Formula, Case, Method, Conduction band minimum below the vacuum level [eV]
PbS, 2D sheet, HSE06@PBE, 2.5